Computed values

crystal  symmetry  case  functional  remark  result
HF2⁻ attack on a SiF3-NHSi(CH3)3 cluster representing SiCN with Si–N bond rupture in aqueous medium  -  3 added explicit waters, c(etchant) = 1 mol/L, along the associative path  LC-ωPBE-D3(BJ)/SMD//B3LYP-D4  this method missed its lab check  Gibbs energy of the reactant complex relative to the separated reactants (25 °C) 34.7 kJ/mol; Gibbs energy of the first intermediate relative to the separated reactants (adduct, 25 °C) -6.4 kJ/mol; Gibbs energy of the second transition state relative to the separated reactants (2 H transfers, 25 °C) 6.8 kJ/mol; Gibbs energy of the second intermediate relative to the separated reactants (adduct, 25 °C) -13.7 kJ/mol; Gibbs energy of the third transition state relative to the separated reactants (Si-O forms, 25 °C) -9.5 kJ/mol; Gibbs energy of the third intermediate relative to the separated reactants (adduct, 25 °C) -44.3 kJ/mol
surface Al(C2H5)3 splitting into Al(C2H5)2 and C2H5, all adsorbed, on Al-terminated θ-CuAl2(001) precovered with 2.2 hfac per nm²  -  1.83 nm² cell, hfac: hexafluoroacetylacetonate  rev-vdW-DF2  this method missed its lab check on clean surfaces' barriers; the barrier may be too high, as the path starts above the reactants' lowest state; the surface itself rearranges; counts from the reactant's rearranged layer; the top may be too high, as its layer is in a higher form than the reactant's; the search may have missed a lower arrangement of the layer; only an estimate, as no saddle converged; it binds differently on the clean surface; the clean surface's cell may differ in width  energy of the transition state less that on the clean surface, both relative to the gas 0.82 eV
B1 magnesium oxide  -  C_O center, spin state with total moment 3 μB for defect charge +1 and 2 μB for defect charge 0  HISS  such values missed their lab check  emission width at 0 K (hole capture at charge 0) 0.69 eV
amorphous In-Ga-Zn-O (In:Ga:Zn = 1:2:1)  -  O atom (bonded to 1 In and 2 Ga; 3.09 Å from the defect) at an O vacancy (charge 0; the missing O was bonded to 2 In and 1 Ga; nearest metals Zn at 1.5 Å, Ga at 1.8 Å, In at 2.2 Å, In at 2.4 Å and In at 3.7 Å)  r2SCAN  not checked against measurements; a learned potential made the glass; with the core hole its sign may differ  initial-state O 1s binding-energy shift (relative to its element's mean in the defect-free film) -0.03 eV; initial-state O 1s binding-energy shift (relative to the same atom without the defect) 0.18 eV
bare Ir(111) surface  -  band of the skeletal bend at C bonded to Co, Ir and O (mixed with the symmetric Co-C stretch of CH bonded to two C and Co; skeletal bend at Ir bonded to C, Co and 9 Ir; the 3rd highest in wavenumber of 3 such; one mode per cell) at the reacting site after the step CoCp(CO)2 → Co(C5H5)(CO)* + CO*, cell covering 1.0 square nanometres  PBEsol  not checked against measurements; the product may have lower forms  infrared intensity (per cell, field normal to the surface) 0.5 km/mol
Ge–Si bond oxidation in Ge(SiH3)(OH)2-SiH3 (SiGe cluster model) by aqueous H2O2  -  1 further explicit water, etchant at 1 mol/L, multistep oxidation  LC-ωPBE-D3(BJ)/SMD//B3LYP-D4  this method missed its lab check; no saddle was found, so a constrained structure stands in for it; in ωB97M-V/SMD it lies below a neighboring minimum, so is no barrier from that side  Gibbs energy of the second transition state relative to the separated reactants (Ge-Si breaks, 25 °C) 99.9 kJ/mol
zincblende gallium arsenide  -  Au_Ga center, most favourable atomic arrangement for each defect charge  r2SCAN  -  relaxation volume (charge -2, Fermi level at the valence band top) 6.2 Å³; relaxation volume (charge -2, Fermi level at the conduction band bottom) -29.3 Å³; slope of the formation energy with tensile biaxial strain in the (001) plane (charge -2, Fermi level at the valence band top) -32 meV/%; slope of the formation energy with tensile strain under uniaxial stress along [110] (charge -2, Fermi level at the valence band top) -16 meV/%
polar o-Hf0.5Zr0.5O2 with 6.25% of the cations replaced by Ba and 3.12% of the O sites left vacant as compensation  -  (111) thin film, +2% epitaxial strain, one Hf15Zr15Ba2O62 SQS supercell, lowest unconstrained path found for ferroelectric switching of 32 f.u.  r²SCAN+rVV10  the polar phase is strongly distorted  volume per cation site (at the transition state) 35.03 Å³; calculated band gap (at the transition state) 4.18 eV
HfSiO4  I41/amd  vanadium (V, which isn't a vacancy) on Hf's site, charge -2, spin 3/2, about C2v symmetry, nucleus: Si with 4 O at 1.60 to 1.64 Å, 3.49 Å from the atom with the most spin, mean of 2 alike  HSE06  the isotropic part lacks core polarization  isotropic ²⁹Si hyperfine coupling a -1.53 MHz; axial ²⁹Si hyperfine coupling b (A∥ = a + 2b) -0.37 MHz
Ga2O3 in the amorphous state  -  O atom (bonded to 3 Ga; 2.95 Å from the defect) at an O vacancy holding two H (charge +2; as one H on metal and a hydroxyl; the missing O was bonded to 3 Ga; nearest metals Ga at 1.8 Å, Ga at 1.8 Å, Ga at 2.3 Å, Ga at 2.9 Å and Ga at 3.3 Å)  HSE06 on r²SCAN geometries  such values missed their lab check; a learned potential made the glass  quadrupole coupling C_Q of ¹⁷O -4.23 MHz
interstitial H near the interface of amorphous HfO2 on amorphous In2O3  -  0.9 Å into the amorphous In2O3 from interface 1, bonded to 1 O at charge +1, bonded to 2 In at charge -1  HISS  one site in one model; one charge is only metastable; its depth differs with its charge; the same calculation in HSE06 missed its lab check  transition level above valence band of amorphous In2O3 (+1/-1) 4.28 eV
β-Si3N4(0001) (6.0 NH2/nm², 6.0 NH/nm²)  -  Cl atom (in Cl2H3N2Si; bonded to Si; one of 2 alike) of the adsorbed product of the step N-SiCl3* + N2H4 → N-SiCl2(NHNH2)* + HCl (earlier: SiCl4 binds at N-H and loses Cl as HCl), surface coverage 0.67 nm⁻²  HSE06 ΔSCF on r²SCAN+rVV10 geometries  its lab check passed, but had no case like this; the product may have lower forms  core-level Cl 2p3/2 binding energy (from the vacuum level of the adsorbate-free surface, calibrated to one measured line) 204.21 eV
baddeleyite (zirconia)  -  (C_O + Mg_Zr) complex, charge 0, spin 1, on the O site with 3 Zr at a mean 2.09 Å, about C1 symmetry, nucleus: Zr with 6 O at 2.04 to 2.32 Å and 1 C at 2.52 Å, 2.52 Å from the atom with the most spin  DD-PBE0 on HSE06 geometries  the sign means little, as η is near 1  quadrupole coupling eQVzz/h of ⁹¹Zr -45.0 MHz
a-InGaO (In:Ga = 1:2)  -  O atom (bonded to 1 In and 2 Ga; 2.81 Å from the defect) at an O vacancy holding two H (charge +2; as one H on metal and a hydroxyl; the missing O was bonded to 3 Ga; nearest metals Ga at 2.0 Å, Ga at 2.1 Å, Ga at 2.3 Å, Ga at 2.8 Å and Ga at 3.1 Å)  r2SCAN  not checked against measurements; a learned potential made the glass; without the cell's charged background, about 0.2 eV higher per unit of positive charge; with the core hole its sign may differ  initial-state O 1s binding-energy shift (relative to its element's mean in the defect-free film) 0.47 eV; initial-state O 1s binding-energy shift (relative to the same atom without the defect) 0.10 eV
amorphous In-Ga-Zn oxide (In:Ga:Zn = 2:1:2)  -  In atom (with a share of the trapped electrons; neighbours O at 2.10, 2.15, 2.32 and 2.49 Å; nearest metal Zn at 2.54 Å; 1.97 Å from the defect) at an O vacancy with one H 2.2 Å away (charge -1; as H on metal; the missing O was bonded to 2 In and 1 Zn; the metals nearest to the vacant site are Zn at 1.7 Å, In at 2.0 Å, In at 2.4 Å, Zn at 2.9 Å and Ga at 3.5 Å)  r2SCAN  such values missed their lab check, which had only other elements; a learned potential made the glass; metals trap two of the electrons, and in HSE06 such forms are almost never as stable as charge +1  quadrupole coupling C_Q of ¹¹⁵In -451 MHz; field-gradient asymmetry η 0.44
wurtzite GaN  P63mc  Al on Ga's site next to B on Ga's site, charge +1, spin 1/2, about Cs symmetry, nucleus: Ga with 4 N at 1.93 to 2.05 Å, 5.21 Å from the atom with the most spin  r²SCAN on HSE06 geometries  -  quadrupole coupling eQVzz/h of ⁶⁹Ga 24.0 MHz; net spin on the atom (in its Voronoi cell) 0.001 electrons
α-cristobalite SiO2(101) surface with 4.9 single silanol groups per nm²  -  band of the O-H stretch of hydrogen-bonded OH bonded to Hf and Si (one mode per cell) at the reacting site before the step O-HfBr3* + H2O → O-HfBr2(OH)* + HBr (earlier: HfBr4 binds at O-H and loses Br as HBr), cell covering 1.6 square nanometres  PBEsol  not checked against measurements; rough, from few k-points  infrared intensity (per cell, summed over both in-plane directions) 860 km/mol
monoclinic (P21/c) Hf0.5Zr0.5O2 with Ba on 6.25% of the cation sites and Nb on 12.5% of the cation sites  -  stress-free, one quasi-random Hf13Zr13Nb4Ba2O64 cell  r²SCAN+rVV10  not checked against measurements; the monoclinic phase is strongly distorted  Hill bulk modulus 186 GPa; Hill shear modulus 74 GPa
bare Pt(111)  -  ordered monolayer of the phosphonic acid C2H7O3P (R-PO(OH)2 → RPO3H* + ½ H2, R = ethyl), 5 molecules per nm², 1 per cell  rev-vdW-DF2  this kind of calculation missed its lab check; such changes were mostly too negative; includes a rearrangement of the surface  change in work function on coating -2.38 eV
cubic aluminum arsenide (AlAs)  #216  As_Al substitutional defect at a 30° Shockley partial with Al core, Burgers vector 1/6⟨112⟩, line along ⟨110⟩, glide plane (111), core structure: glide set, with its core atoms paired along the line, one defect per 16.1 Å of line  r2SCAN  not checked against measurements; includes the potential of a charged line, which depends on the cell  transition level above the bulk valence band (+2/+1, at the core) 0.89 eV; transition level above the bulk valence band (+1/0, at the core) 1.30 eV
diamond cubic Si  Fd-3m  Ge on Si's site next to Zn on Si's site, net spin 2 μB at charge 0 and 1 μB at charge -1  HISS  the spin is unsure; such values missed their lab check  vertical emission energy if radiative (electron capture at charge 0) 0.80 eV; vertical photoionization energy (electron release from charge -1) 1.13 eV; vertical emission energy if radiative (hole capture at charge -1) 0.28 eV; vertical photoionization energy (hole release from charge 0) 0.62 eV
Si0.5Ge0.5(100)-(2×1), with one H on each dimer atom  -  Cl atom (in Cl5Si2; bonded to Si; one of 5 alike) of the adsorbed product of the step Si-H* + Si2Cl6 → Si-Si(SiCl3)Cl2* + HCl (SiCl3 = trichlorosilyl), coverage 0.82 per nm²  HSE06 ΔSCF on r²SCAN+rVV10 geometries  not checked against measurements; one random arrangement of the alloy; the product may have lower forms  core-level Cl 2p3/2 binding-energy shift (relative to Cl bonded to Si in gaseous Si2Cl6) -1.56 eV
TS1 (aqueous Mo–O cleavage by HF2⁻, MoO2(OH)-OMoO2OH cluster model of MoO3)  -  no further explicit waters, etchant at 1 mol/L, a path on which the metal first binds the new group; at this point: Mo-F forms  ωB97M-V/SMD//B3LYP-D4  -  Mo-O Wiberg bond order (bond to the leaving group) 0.76; intrinsic atomic orbital charge on the central Mo 1.94 e; intrinsic atomic orbital charge on the leaving O -0.81 e; Mo-F Wiberg bond order (forming bond) 0.06
amorphous In-Ga-Zn-O (In:Ga:Zn = 1:4:1)  -  O atom (bonded to 3 Ga at 1.83 to 1.94 Å), melt-quench model no. 8, without defects  LAK on r²SCAN geometries  such values missed their lab check; a learned potential made the glass  quadrupole coupling C_Q of ¹⁷O 5.52 MHz
Sb_Se in free-standing monolayer penta-PdSe2  -  -  rev-vdW-DF2  not checked against measurements  formation energy when neutral (from solid Sb and solid Se) 0.78 eV
Si–Si bond scission by NH2O⁻ in water for the silicon model cluster Si(SiH3)2F–SiH3  -  3 added explicit waters, c(etchant) = 1 mol/L, along the associative path  ωB97M-V/C-PCM//B3LYP-D4  this method missed its lab check  Gibbs energy of the first intermediate relative to the separated reactants (adduct, 25 °C) -27.8 kJ/mol; Gibbs energy of the second transition state relative to the separated reactants (Si-O forms, 25 °C) 0.7 kJ/mol; Gibbs energy of the second intermediate relative to the separated reactants (adduct, 25 °C) -15.4 kJ/mol; Gibbs energy of the third transition state relative to the separated reactants (Si-Si breaks, 25 °C) 14.1 kJ/mol; Gibbs energy of the third intermediate relative to the separated reactants (with the bond broken and a new group on the center, 25 °C) -20.4 kJ/mol; Gibbs energy of the fourth transition state relative to the separated reactants (H transfer, 25 °C) -10.8 kJ/mol
Ru(CH2CHCH2)2(cod) adsorbed on Ru(0001) precovered with 7.5 O per nm²  -  1.59 nm² cell, cod: 1,5-cyclooctadiene  rev-vdW-DF2  -  net Bader charge on the adsorbate 0.37 e; work function change on adsorption -1.63 eV; highest harmonic wavenumber of the adsorbate 3142 cm-1
perovskite BaTiO3:Ca,Zr (2 Ca_Ba + 2 Zr_Ti per 8 f.u.)  -  solid solution modeled by a single SQS, zero applied stress, Cm space group, a ≤ b ≤ c in pseudocubic notation  PBEsol on r²SCAN+rVV10 geometries  not checked against measurements; its symmetry isn't settled  mean Born effective charge of Ca along a 2.57 e; mean Born effective charge of Ca along b 2.57 e; mean Born effective charge of Ca along c 2.54 e; mean Born effective charge of Ba along a 2.73 e; mean Born effective charge of Ba along b 2.73 e; mean Born effective charge of Ba along c 2.84 e
gaseous (SiMe2O)3  -  name: hexamethylcyclotrisiloxane  binary-encounter-Bethe (BEB) theory on G0W0 levels//ωB97X-D3(BJ)  not checked against measurements  electron-impact ionization rate coefficient (Maxwellian electrons, kT = 2 eV) 4.8e-16 m³/s; electron-impact ionization rate coefficient (Maxwellian electrons, kT = 3 eV) 4.8e-15 m³/s; electron-impact ionization rate coefficient (Maxwellian electrons, kT = 5 eV) 3.7e-14 m³/s; electron-impact ionization rate coefficient (Maxwellian electrons, kT = 10 eV) 2.1e-13 m³/s
Si_Ga defect near the interface of SiO2 with the polar faces of GaN  -  3.3 Å deep in GaN, interface 1, Ga-face (0001) GaN/SiO2  TASK  one site in one model; the same calculation in HSE06 missed its lab check  transition level above valence band of GaN (+1/0) 2.36 eV
first transition state in the aqueous oxidation of the Si-H bond of Si(SiH3)(PH2)(OH)-H (a cluster model of silicon with phosphorus) by peracetic acid  -  3 further explicit waters, etchant at 1 mol/L, multistep oxidation; at this point: Si-O forms and H transfer  ωB97M-V/SMD//B3LYP-D4  -  Si-H Wiberg bond order (bond to the leaving group) 0.87; intrinsic atomic orbital charge on the central Si 0.89 e; intrinsic atomic orbital charge on the leaving H -0.18 e; Si-O Wiberg bond order (forming bond) 0.24
CuAu-I ordered GaInAs2  -  (S_As + H_i) complex, In and Ga in alternate (001) planes (the real alloy is mostly random), charge 0, atom: In with 1 S at 2.57 Å and 3 As at 2.61 to 2.63 Å, 2.6 Å from the defect  HSE06 ΔSCF on r²SCAN geometries  such values missed their lab check, which had only other elements; one k-point can split like atoms by about 0.3 eV  core-level In 3d binding-energy shift (relative to the perfect crystal) 0.29 eV